hydroxylated monoclinic HfO2(001), with 7.6 bridging OH per nm², reacted MoF6 (split into F5MoO (with O from the slab, on Hf) and F (on Hf)), coverage 0.95 per nm² by r2SCAN on r2SCAN+rVV10 geometries (remark: other products may be lower) → E_vac(with adsorbate) − E_vac(without adsorbate) 0.58 eV
pristine β-Si3N4(0001), reacted B2H6 (split into B2H5 (on N and Si) and H (on Si)), coverage 0.67 per nm² by r2SCAN on r2SCAN+rVV10 geometries (remark: the surface is metastable, as it has a lower form; other products may be lower) → E_vac(with adsorbate) − E_vac(without adsorbate) -0.21 eV